1. Ba2RuMgN [P4/mmm, #123]: GAM elastic tensor component C33 200.9 GPa, elastic tensor component C44 26.24 GPa, Hill-averaged Poisson ratio 0.287, longitudinal sound speed in the polycrystalline material 3.930 km s⁻¹, transverse acoustic velocity v_T in polycrystalline form 2.148 km s⁻¹, Θ_D (elastic) 236.2 K
2. Cu3PS4 [I-42m, #121]: DFT (PBEsol) elastic tensor component C33 122.2 GPa, elastic tensor component C44 49.88 GPa, Hill-averaged Poisson ratio 0.327, longitudinal sound speed in the polycrystalline material 5.735 km s⁻¹, transverse acoustic velocity v_T in polycrystalline form 2.905 km s⁻¹, Θ_D (elastic) 378.5 K
3. ZrFeSi [P4/nmm]: DFT (r2SCAN) elastic tensor component C33 251.9 GPa, elastic tensor component C44 72.23 GPa, Hill-averaged Poisson ratio 0.250, longitudinal sound speed in the polycrystalline material 6.548 km s⁻¹, transverse acoustic velocity v_T in polycrystalline form 3.781 km s⁻¹, Θ_D (elastic) 503.4 K
4. BaYRe4P4 [P4/mmm, #123], external pressure of 3 GPa: DFT (PBEsol) elastic tensor component C33 145.7 GPa, elastic tensor component C44 56.53 GPa, Hill-averaged Poisson ratio 0.298, longitudinal sound speed in the polycrystalline material 4.507 km s⁻¹, transverse acoustic velocity v_T in polycrystalline form 2.416 km s⁻¹, Θ_D (elastic) 308.7 K